DFT results

compound; space group; functional; result
PtIn7GeO8; F-43m; DFT-r2SCAN; "electrons per atom (filled shells, Pt 5d) 8.9; band centre from the Fermi level (filled shells, Pt 5d) -4.41 eV; electrons per atom (filled shells, In 5s) 0.9; band centre from the Fermi level (filled shells, In 5s) -5.91 eV; electrons per atom (filled shells, In 5p) 1.1; band centre from the Fermi level (filled shells, In 5p) -4.92 eV"
KBa2CoO4; I4/mmm; r2SCAN+U; "electrons per atom (filled shells, K 3p) 5.9; band centre from the valence band top (filled shells, K 3p) -13.47 eV; electrons per atom (filled shells, Ba 5p) 5.9; band centre from the valence band top (filled shells, Ba 5p) -11.59 eV; electrons per atom (filled shells, Co 3d) 7.0; band centre from the valence band top (filled shells, Co 3d) -3.83 eV"
Sr3InGa3; C2/m; DFT-r2SCAN; "electrons per atom (filled shells, Ga 4p) 2.7; band centre from the Fermi level (filled shells, Ga 4p) -1.68 eV"
SrRh5P3; Cmcm; DFT-r2SCAN; "electrons per atom (filled shells, Rh 4d) 8.3; band centre from the Fermi level (filled shells, Rh 4d) -2.95 eV; electrons per atom (filled shells, P 3p) 3.5; band centre from the Fermi level (filled shells, P 3p) -4.82 eV"
BaGeTe2; C2/c; r2SCAN+rVV10; "electrons per atom (filled shells, Ba 5p) 6.0; band centre from the valence band top (filled shells, Ba 5p) -13.04 eV; electrons per atom (filled shells, Ge 4s) 1.9; band centre from the valence band top (filled shells, Ge 4s) -6.73 eV; electrons per atom (filled shells, Ge 4p) 2.1; electrons per atom (filled shells, Te 5s) 1.8"
BaLaF5; C2/c; DFT-r2SCAN; "electrons per atom (filled shells, Ba 5p) 5.9; band centre from the valence band top (filled shells, Ba 5p) -8.30 eV; electrons per atom (filled shells, La 5d) 0.9; band centre from the valence band top (filled shells, La 5d) -1.73 eV; electrons per atom (filled shells, La 4f) 0.2; band centre from the valence band top (filled shells, La 4f) -0.97 eV"
Zr2V2FeCo; Amm2; DFT-r2SCAN; "electrons per atom (filled shells, Zr 4d) 3.2; band centre from the Fermi level (filled shells, Zr 4d) -1.75 eV; electrons per atom (filled shells, V 3d) 4.0; band centre from the Fermi level (filled shells, V 3d) -1.44 eV; electrons per atom (filled shells, Fe 3d) 6.7; band centre from the Fermi level (filled shells, Fe 3d) -2.61 eV"
LaRhCuGaSn; P4/nmm; DFT-r2SCAN; "electrons per atom (filled shells, Cu 3d) 9.7; band centre from the Fermi level (filled shells, Cu 3d) -3.05 eV; electrons per atom (filled shells, Ga 4s) 1.2; band centre from the Fermi level (filled shells, Ga 4s) -6.75 eV; electrons per atom (filled shells, Ga 4p) 1.9; band centre from the Fermi level (filled shells, Ga 4p) -3.02 eV"
Mg3GaAl; Immm; DFT-r2SCAN; "electrons per atom (filled shells, Ga 4s) 1.4; band centre from the Fermi level (filled shells, Ga 4s) -6.79 eV; electrons per atom (filled shells, Ga 4p) 3.4; band centre from the Fermi level (filled shells, Ga 4p) -3.04 eV; electrons per atom (filled shells, Al 3p) 3.0; band centre from the Fermi level (filled shells, Al 3p) -3.08 eV"
CrFeSb; F-43m; DFT-r2SCAN; "electrons per atom (filled shells, Sb 5p) 3.9; band centre from the Fermi level (filled shells, Sb 5p) -3.81 eV"
Ba4Ga3Sn; Pmm2; DFT-r2SCAN; "electrons per atom (filled shells, Sn 5s) 1.5; band centre from the Fermi level (filled shells, Sn 5s) -6.87 eV; electrons per atom (filled shells, Sn 5p) 3.7; band centre from the Fermi level (filled shells, Sn 5p) -1.57 eV"
SrPb2IrO6; P21/c; DFT-r2SCAN; "electrons per atom (filled shells, O 2p) 4.9; band centre from the Fermi level (filled shells, O 2p) -3.42 eV"
BaFe2(P2O7)2; C2/c; r2SCAN+U; "electrons per atom (filled shells, O 2p) 5.1; band centre from the valence band top (filled shells, O 2p) -2.95 eV"
Pd3PtBi2; Immm; DFT-r2SCAN; "electrons per atom (filled shells, Pd 4d) 9.4; band centre from the Fermi level (filled shells, Pd 4d) -2.86 eV; electrons per atom (filled shells, Pt 5d) 9.1; band centre from the Fermi level (filled shells, Pt 5d) -3.03 eV; electrons per atom (filled shells, Bi 6s) 1.8; band centre from the Fermi level (filled shells, Bi 6s) -11.09 eV"
Sc4SbP2; Cmcm; DFT-r2SCAN; "electrons per atom (filled shells, P 3p) 4.1; band centre from the Fermi level (filled shells, P 3p) -3.38 eV"
Mg2WRh3; P4/mmm; DFT-r2SCAN; "electrons per atom (filled shells, W 5d) 4.8; band centre from the Fermi level (filled shells, W 5d) -3.06 eV; electrons per atom (filled shells, Rh 4d) 8.6; band centre from the Fermi level (filled shells, Rh 4d) -2.55 eV"